DFT results

formula	symmetry	theory	ΔHf [eV atom⁻¹]
AcVO4	Pna21	DFT (r2SCAN)	-3.3
trigonal Sc8HfB12N2F	P-3m1	DFT-PBEsol	-1.2